## β-silicon nitride, defect pair of a C-on-Si substitution and a Ti-on-Si substitution, most favourable atomic arrangement for each defect charge
DFT-r2SCAN results
remark: not checked against measurements
lowest principal value of the force dipole tensor at defect charge q = 0 (positive when it dilates the crystal): -13.2 eV
intermediate principal elastic dipole component, charge 0 (sign convention: positive = expansive): -4.5 eV
maximum eigenvalue of the elastic dipole tensor Pij for q = 0 (positive = expansive): -1.9 eV

## amorphous Al₂O₃/amorphous InGaZnO₄ heterostructure, O atom (bonded to 2 Al at 1.76 to 1.84 Å and 1 Zn at 2.03 Å; 0.3 Å into the amorphous Al2O3 from the interface) in a stack
PBEsol ΔSCF on HSE06 geometries results
remark: atoms' shifts narrowly missed their lab check; one small model of the interface
O 1s chemical shift from the average binding energy in the bulk-like region of the amorphous Al₂O₃: -0.34 eV
initial-state ΔBE(O 1s) vs. mean line in the a-Al₂O₃ interior: 0.25 eV
core-hole screening contribution to the O 1s shift with respect to the average line in the interior of the amorphous Al₂O₃: -0.59 eV

## MoCl₅ on unpassivated GaN(10-10), coverage 1.01 per nm², reacted: split into MoCl3 (on Ga and N) and 2 × Cl (on Ga), 2 Mo-Cl bonds opened
r²SCAN+rVV10 results
remark: not checked against measurements; other products may be lower
energy of reactive adsorption from the gas phase, negative for exothermic adsorption: -5.01 eV

## a-SiO₂ with 2.1 OSiMe3/nm² and 2.1 OH/nm², O atom (in C2H4O; bonded to C, and to Si of the surface) of reacted MeCHO (turned into C3H7O (with CH3 from the slab, on Si)), coverage 0.69 × 10¹⁴ cm⁻²
HSE06 ΔSCF on r²SCAN+rVV10 geometries results
remark: not checked against measurements; one small patch, and a learned potential made the glass; the surface is metastable, as it has a lower form; other products may be lower
core-level O 1s binding-energy shift (relative to O bonded to C in gaseous MeCHO): -1.91 eV

## tungsten carbide (WC) in P-6m2, WC-type phase, hydrostatic tensile preload held at 2 GPa, fully relaxed shear on the (0001) plane in the [1-100] direction, stress and strain zeroed after preloading
DFT-r2SCAN results
relative volume change at 15.5% shear strain: 1.8 %
relative volume change at 17.5% shear strain: 2.3 %
relative volume change at 21% shear strain: 3.4 %

## monoclinic hafnium oxide, defect pair of a Ba-on-Hf substitution and an O monovacancy, oxygen site having 3 hafnium neighbours, mean distance 2.08 Å, excess of spin-up over spin-down worth 0 μB at charge -2 and 1 μB at charge -3
DFT-r2SCAN results
remark: a lower electronic state was found; one charge would lose its carrier to a band; from an extrapolated curve; such barriers missed their lab check, and real ones can be far lower
Marcus barrier for conduction-band electron capture by the -2 charge state: 0.27 eV

## Ga on Ta's site in amorphous Ta4N, mean over sites
RPBE on r²SCAN geometries results
remark: not checked against measurements; a learned potential made the glass
energy of substitution with Ga and Ta chemical potentials taken from the bulk elements: 0.55 eV

## reaction Ir(EtCp)(chd)* → Ir(cyclo[CH2CHCHCHCHCH])(EtCp)* + H* on Ir(111) precovered with 5.0 O per nm², 1.61 nm² cell, chd: 1,3-cyclohexadiene
optB88-vdW//rev-vdW-DF2 results
remark: the same calculation in rev-vdW-DF2 missed its lab check on clean surfaces' barriers
difference in gas-referenced transition-state energy between the covered and clean surfaces (covered − clean): -0.10 eV

## trimolybdenum silicide (Mo₃Si) in Pm-3n, Cd-on-Mo substitution, Δμi ≤ 0 and vacancy E_f ≥ 0 as the only bounds on the rich limits, no limits from other compounds
optB86b-vdW on r²SCAN geometries results
remark: not checked against measurements
Cd impurity formation energy in the Mo-rich limit, referenced to bulk Cd: 3.30 eV
Cd impurity formation energy in the Si-rich limit, referenced to bulk Cd: 2.89 eV

## one additional O atom incorporated in an amorphous Ta₃₉Al₁₄N₄₇ matrix, averaged over supercells, half-occupancy condition for the most stable site with an ideal triplet O₂ gas
RPBE on rescaled r²SCAN geometries results
remark: not checked against measurements; a most stable site has a host atom moved to another place, and a lower one may have been missed; the glass itself settled at a site, which makes this unsure; a learned potential made the glass
decadic logarithm of the 25 °C gas pressure in bars: -124.1
decadic logarithm of the 100 °C gas pressure in bars: -97.2
decadic logarithm of the 400 °C gas pressure in bars: -49.6

## wurtzite aluminum nitride in P6₃mc, defect pair of a Si-on-Al substitution and interstitial N, charge 0, Cs symmetry, atom: the defect's Si, with 4 N as neighbours
DFT-r2SCAN results
Einstein wavenumber ν̃_E in the stiffest direction with the remaining atoms held fixed: 682 cm⁻¹
second-highest vibrational wavenumber from the single-atom partial Hessian (all other atoms frozen): 556 cm⁻¹
Einstein-oscillator wavenumber ν̃_E for one atom vibrating along its axis of smallest force constant in an otherwise rigid lattice: 540 cm⁻¹

## HfZrO4 in Pc, W on Hf's site next to Y on Hf's site, polar orthorhombic phase, Hf and Zr in alternate (001) planes, charge 0, spin 1/2, about C1 symmetry, nucleus: Zr with 7 O at 2.02 to 2.27 Å, 3.41 Å from the atom with the most spin
r²SCAN on HSE06 geometries results
remark: not checked against measurements; the sign means little, as η is near 1
quadrupole interaction constant eQV_zz/h for zirconium-91: 23.2 MHz

## aqueous species Hf(C₂H₃O₂)₂(H₂O)₄²⁺, dodecahedral, singlet, ligand bound by 4 carboxyl O; ligand, in any protonation state: acetate
B3LYP-D4/C-PCM with 12 explicit outer waters results
dav(Hf–O_carboxyl): 2.270 Å
average Hf–O distance to the coordinated water molecules: 2.172 Å
nHB donated to outer-shell waters: 8
number of H-bonds accepted by the solute from the outer waters: 2

## amorphous indium gallium zinc oxide with an atomic ratio of In:Ga:Zn = 1:3:6, Zn atom (bonded to 4 O; 3.93 Å from the defect) at an O vacancy with one H 3.6 Å away (charge -1; as H on metal; the missing O was bonded to 4 Zn; the metals nearest to the vacant site are Zn at 1.6 Å, In at 1.6 Å, Zn at 1.9 Å, Zn at 3.3 Å and Zn at 3.5 Å)
HSE06 on r²SCAN geometries results
remark: such values missed their lab check; a learned potential made the glass; metals trap two of the electrons, and in HSE06 such forms are almost never as stable as charge +1
⁶⁷Zn quadrupolar coupling constant C_Q: 27.4 MHz

## alpha-alumina in R-3c, defect pair of a C-on-O substitution and a Ga-on-Al substitution, charge -1, spin 1/2, about C1 symmetry, nucleus: O with 3 Al at 1.85 to 1.93 Å and 1 Ga at 1.94 Å, 3.01 Å from the atom with the most spin
PBEsol on HSE06 geometries results
isotropic ¹⁷O hyperfine constant A_iso: -8.25 MHz
axial component of the ¹⁷O hyperfine tensor, (A∥ − A_iso)/2: -2.83 MHz
¹⁷O quadrupolar coupling constant CQ: 2.22 MHz
local spin population from Voronoi analysis: 0.017 electrons

## amorphous indium gallium zinc oxide with an atomic ratio of In:Ga:Zn = 10:1:1, O atom (bonded to 4 In; 3.26 Å from the defect) at interstitial H (charge -1; as H on metal; nearest metals In at 1.8 Å, Zn at 2.7 Å, In at 2.9 Å, In at 3.3 Å and Ga at 3.3 Å)
HSE06 on r²SCAN geometries results
remark: such values missed their lab check; a learned potential made the glass; the structure isn't a minimum in HSE06; usually not the lowest form at this charge
¹⁷O NMR quadrupolar coupling parameter C_Q: 2.36 MHz

## interstitial H in amorphous In-Ga-Zn oxide (In:Ga:Zn = 5:1:6), mean over samples
HSE06 + transition-state theory with r²SCAN prefactors results
remark: a learned potential made the glass; the activation energy is too high, to judge by measurements
base-10 logarithm of the defect diffusivity in cm²/s at 100 °C, Fermi energy at the conduction band edge, with trapping at charge -1: -15.5

## the gas-phase dissociation P(NH2)(OtBu)2⁺ → P(NH2)(OtBu)⁺ + OtBu
ωB97M-V//ωB97X-D3(BJ) results
remark: not checked against measurements
dissociation energy D_0: 2.32 eV

## the fcc Cu(111) / 12 B atoms per nm² / fcc Cu(111) junction, listed from the bottom up, close-packed rows parallel, the two leads aligned
DFT-r2SCAN results
remark: this method missed its lab check; an idealized interface; a lower structure may exist
work of separation for the easiest cleavage plane: 2.40 J m-2

## ruthenium at the Σ9 (114)[1-10] symmetric tilt grain boundary in bcc tungsten, most stable interstitial site, solute coverage of 1 atom per 0.85 nm²
DFT-r2SCAN results
remark: this method missed its lab check
E_seg relative to a substitutional site in bulk W (negative if bound): -0.72 eV

## monoclinic gallium oxide, As-on-Ga substitution, Ga_oct site, defect charge +2
PBEsol (partly with r²SCAN force constants) + T-matrix results
remark: not checked against measurements; the defect's scattering is probably a little low; a charged defect's resonance can depend on the cell's size
ν_res, lowest resonant scattering frequency of phonons, sharp or broad, from phase shifts: 4.4 THz

## hydrogen-passivated Si₀.₅Ge₀.₅(100)-2×1 surface with a single H bonded to every dimer atom, etch step (*Ge)(*Si)(*SiH)GeH + HF(g) → (*Si)(*SiH)GeHF + *GeH (HF breaking the Ge-Ge back bond), initial d(Ge–H) = 1.54 Å, d(Ge–Si) = 2.40 and 2.46 Å, d(Ge–Ge) = 2.44 Å at the reacting Ge, cleaved bond 2.44 Å, cell area 1.22 nm²
HSE06-D3(BJ)//r²SCAN+rVV10 results
remark: its k-points omit Γ, so the gap may be too wide; one random arrangement of the alloy
calculated energy gap Eg of the thin slab with its surface states prior to the reaction: 2.07 eV
E_HOMO − E_vac of the slab before reaction: -5.26 eV
energy of the lowest unoccupied state of the initial slab, referenced to vacuum: -3.19 eV
calculated electronic band gap of the thin slab in the transition structure, with surface states included: 1.79 eV
calculated band gap of the thin slab with adsorbed products, including surface states: 2.17 eV

## CoSi2 in Fm-3m, cleavage through a sheet of Mn on Co sites in the (111) plane, fluorite-type structure, 2.05 Mn per nm² or 1 per 4 primitive cells of the plane, neutral cell, cut between atomic planes 1.53 Å apart, with Si outermost on both sides
DFT-r2SCAN results
largest magnetic moment on any atom after complete rigid separation: 2.22 μ_B

## hydroxylated monoclinic ZrO2(-111), with 4.5 bridging OH per nm², Zr atom (in C7H12NZr; bonded to H, N and 5 C, and to 2 O of the surface) of the adsorbed product of the step O-Zr(C5H5)(NMe2)2* → O-ZrH(C5H5)(NMe2)* + MeN=CH2 (earlier: ZrCp(NMe2)3 binds at O-H and loses NMe2 as HNMe2), coverage 0.75 per nm²
r²SCAN on r²SCAN+rVV10 geometries results
remark: the product may have lower forms
Bader charge on Zr in the ground state: 2.31 e
QTAIM charge of Zr in the presence of the core hole, including the hole's charge: 2.20 e
change in adsorbate Bader electron population from the ground state to the core-hole state (overestimates electron transfer): 0.43

## osmium monosilicide (OsSi) in Pm-3m, isolated [110] nanowire with a diameter of 0.79 nm, made, 16 atoms per unit cell, composition Os₈Si₈, T = 300 K, transport along the wire axis
RPBE on rescaled r²SCAN geometries results
remark: not checked against measurements
ballistic conductance at -0.2 eV relative to the Fermi level: 7.24 G₀
ballistic conductance at -0.1 eV relative to the Fermi level: 6.51 G₀
ballistic conductance at +0.1 eV relative to the Fermi level: 5.44 G₀
ballistic conductance at +0.2 eV relative to the Fermi level: 5.66 G₀

## hydrogen adatom on boron-precovered ruthenium (10-15) (23.6 × 10¹⁴ B atoms/cm²), A = 1.35 nm²
r²SCAN+rVV10//rev-vdW-DF2 results
remark: the same calculation in rev-vdW-DF2 missed its lab check on clean surfaces; the search may have missed a lower arrangement of the layer
ΔEf (vs. H₂(g)): -0.75 eV
ΔE_ads relative to the clean surface (positive = weaker adsorption): 0.01 eV

## deposition of solid Mo from gaseous Mo(PF₃)₆ and CH₃CH₂OH by Mo(PF₃)₆ + 18 CH₃CH₂OH → Mo + 18 CH₃CHO + 6 PH₃ + 18 HF, with all other species gaseous
rev-vdW-DF2 results
remark: this method missed its lab check, putting depositions too far uphill
reaction free energy at 400 °C with each gas at 1 bar: -0.62 eV

## HfO₂/SiO₂ on s-Si₀.₅Ge₀.₅(001) (pseudomorphic to Si), mean line of the regular O atoms inside the amorphous SiO2 on the channel's lower face in a stack
PBEsol on HSE06 geometries results
remark: one small model of the interface; the alloy is an ordered stand-in
atom-to-atom standard deviation σ of the O 1s chemical shift (initial state): 0.33 eV

## (0001) face of bare titanium, ordered monolayer of the amine C4H11N (R-NH2 → RNH2*, R = butyl), 3.85 molecules/nm², 2 per cell
r²SCAN+rVV10 on rev-vdW-DF2 geometries results
remark: not checked against measurements; r2SCAN+rVV10's magnetism here may be an artefact
work function of the bare surface: 4.62 eV

## HCOOH adsorbed on bare wurtzite ZnO(10-10), coverage 0.75 per nm², intact
ωB97M-V//r²SCAN+rVV10 results
remark: at best metastable, as a reacted form is lower in r2SCAN+rVV10
electronic adsorption energy ΔE_ads, exothermic negative: -1.14 eV

## the reactant complex of the gas-phase abstraction IrH(PF3)4 + Cl → Ir(PF3)4 + HCl, doublet
PBE0-D3(BJ)//ωB97X-D3(BJ) results
remark: not checked against measurements; strong spin-orbit coupling is left out
relative enthalpy ΔH at 298 K (isolated reactants taken as zero): -110.8 kJ mol⁻¹

## amorphous indium gallium zinc oxide with an atomic ratio of In:Ga:Zn = 1:3:2, O atom (bonded to 2 Ga and 2 Zn; 3.51 Å from the defect) at interstitial H (charge -1; as H on metal; nearest metals Ga at 1.6 Å, Zn at 2.3 Å, Zn at 2.4 Å, Ga at 2.7 Å and Zn at 3.1 Å)
DFT-r2SCAN results
remark: such values missed their lab check; a learned potential made the glass; usually not the lowest form at this charge
¹⁷O NMR quadrupolar coupling parameter C_Q: 3.45 MHz
asymmetry parameter η of the electric field gradient tensor: 0.29